{"compound": "potassium niobium fluoride (K2NbF4)", "space_group": "No. 139", "method": "PBEsol", "E_form [eV/atom]": -2.24}
{"compound": "ordered Cs0.5K0.5S", "space_group": "No. 44", "method": "r2SCAN+D3(BJ)", "E_form [eV/atom]": -1.15}
{"compound": "silver copper gallium fluoride (Ag2CuGaF6)", "space_group": "No. 12", "method": "PBEsol", "E_form [eV/atom]": -1.62}
{"compound": "K2RbTeF", "space_group": "No. 123", "method": "SevenNet-0 (machine-learned potential)", "E_form [eV/atom]": -1.69}
{"compound": "beryllium magnesium telluride (BeMg3Te4)", "space_group": "No. 121", "method": "LDA", "remark": "doubtful: it includes the strain energy of another functional's geometry", "E_form [eV/atom]": -0.69}
{"compound": "MoW2Co", "space_group": "Ama2", "method": "r2SCAN+rVV10", "E_form [eV/atom]": 0.15}
{"compound": "AgZnSn", "space_group": "P63mc", "method": "MS1", "remark": "doubtful: it includes the strain energy of another functional's geometry", "E_form [eV/atom]": 0.09}
{"compound": "CuMg3S3Se", "space_group": "No. 8", "method": "r2SCAN", "E_form [eV/atom]": -1.19}
{"compound": "HfTi3CN3", "space_group": "No. 107", "method": "vdW-DF", "remark": "doubtful: it includes the strain energy of another functional's geometry", "E_form [eV/atom]": -1.70}
{"compound": "Ti4CN3", "space_group": "No. 10", "method": "r2SCAN", "E_form [eV/atom]": -1.57}
{"compound": "ordered Sn0.5Ge0.5Se", "space_group": "No. 8", "method": "rVV10", "E_form [eV/atom]": -0.24}
{"compound": "TaWAu8 intermetallic", "space_group": "No. 65", "method": "r2SCAN", "E_form [eV/atom]": 0.05}